Simulation summary

1. Mg3CdTe4 (P-43m), I on Te's site, an ordered alloy: DD-RSH-CAM minimum I–Mg interatomic distance in charge state -1 2.77 Å, off-center displacement of I (charge state -1) 0.58 Å